{"compound": "monoclinic La4O4SSe", "space_group": "P2/m, #10", "system": "under biaxial strain of +1.2% in the (001) plane", "method": "DFT-PBEsol", "calculated bandgap [eV]": 2.6}
{"compound": "tetragonal LuNbS4", "space_group": "I-4m2, #119", "system": "at 3 GPa", "method": "DFT-PBEsol", "atomic volume [Å^3/atom]": 21}